When the lithium nickel gallium chloride LiNiGaCl6 (No. 163) is calculated with PBEsol (remark: not the ground state; doubtful), the electron effective mass m* is 1.82 m₀.
When the indium gallium aluminum antimonide In2GaAl2Sb5 (No. 44) is calculated with PBE, the E_f is -0.14 eV atom⁻¹.